When Na2BaSiO4 (P213, cubic) is calculated with HSE, the calculated lowest direct bandgap is 5.80 eV.
We ran HSE on Mg2P2O7 (P42/ncm, tetragonal) and found that its calculated lowest direct bandgap is 6.75 eV.
When MgNiO3 (R-3, rhombohedral) is calculated with r²SCAN, the calculated lowest direct bandgap is 1.73 eV.
When Li5Nb2O8 (P1, triclinic) is calculated with HSE, the calculated lowest direct bandgap is 2.48 eV.